Computed values

HSE06 predicts that CrPtF6 (P-1) (spins alternating (010) planes) has a net spin moment of 0.00 Bohr magnetons per atom.
r²SCAN predicts that Sc3Cu4 (I4/mmm) (+0.8% (001) biaxial strain) has a N(E) within ~0.2 eV of E_F of 0.499 states/eV per atom, a degree of spin polarisation around E_F of 28.40 %, a maximum local spin moment of 0.330 μB, an energy relative to the unstrained structure of 0.731 meV per atom and an average in-plane stress (tensile positive) of 0.948 GPa.
TPSSh predicts that InGaAlSb3 (Cm) (-3% uniaxial strain parallel to [001]) (remark: doubtful: the k-mesh, or the interpolation on it, may be too coarse) has a calculated bandgap of 0.88 eV.
PET-OMat-S+D3(BJ) (machine-learned potential) gives Ba2SrV2O8 (R-3m) a V/N of 15.8 Å^3/atom.